Calculations on a neutral S-on-Se antisite (next to 2 Cu and 2 In) in Cu2InSe2S in Cc (36-atom cell) with DFT-HSE06 yield a D(E) averaged from about 0.4 eV below to about 0.4 eV above E<sub>F</sub> of 0.393 states/eV per atom. Calculations on hexagonal Hf<sub>3</sub>Zr<sub>3</sub>In in P6<sub>3</sub>/m, no. 176 with HSE12s yield a D(E) averaged from about 0.4 eV below to about 0.4 eV above E<sub>F</sub> of 0.753 states/eV per atom. With DFT-HSE06, we obtain for hexagonal Sn<sub>2</sub>GeSi in P6<sub>3</sub>mc, no. 186 a D(E) averaged from about 0.4 eV below to about 0.4 eV above E<sub>F</sub> of 0.150 states/eV per atom. With DFT-r2SCAN, we obtain for the Zn<sub>Fe</sub> defect in tetragonal FeCo<sub>2</sub>Pt in P4/mmm, no. 123 (12.5% Zn) a D(E) averaged from about 0.4 eV below to about 0.4 eV above E<sub>F</sub> of 0.703 states/eV per atom, a spin polarisation in the vicinity of the Fermi level of -64.92 %, a net spin magnetic moment per cell of 53.44 μB and a largest single-site spin moment (m<sub>max</sub>) of 3.087 μB. Calculations on Fe substituting for Co in Sr2CoO2Cl2 in I4/mmm (1 in 5) with DFT-r2SCAN (remark: doubtful: the run may have ended in a false, metastable or unconverged electronic or spin state) yield a D(E) averaged from about 0.4 eV below to about 0.4 eV above E<sub>F</sub> of 0.196 states/eV per atom and a spin polarisation in the vicinity of the Fermi level of -72.85 %. With r2SCAN-L, we obtain for Ti substituting for Hf (site 2 of 2) in Hf2Zr2WC5 in R3m (16.7% Ti) (remark: doubtful: the cells may differ in a second way, such as a distortion that only some of them made, so their differences needn't come from the stated change) a D(E) averaged from about 0.4 eV below to about 0.4 eV above E<sub>F</sub> of 0.207 states/eV per atom. Calculations on monoclinic La<sub>3</sub>Al<sub>4</sub>Ge<sub>2</sub> in C2/m, no. 12 with DFT-PBEsol yield a D(E) averaged from about 0.4 eV below to about 0.4 eV above E<sub>F</sub> of 0.404 states/eV per atom. With DFT-HSE06, we obtain for the Hg<sub>Ga</sub> defect (5-fold site) in orthorhombic Ba<sub>2</sub>Zn<sub>4</sub>Ga<sub>3</sub>Ge in C222, no. 21 (1 in 9) a D(E) averaged from about 0.4 eV below to about 0.4 eV above E<sub>F</sub> of 0.383 states/eV per atom.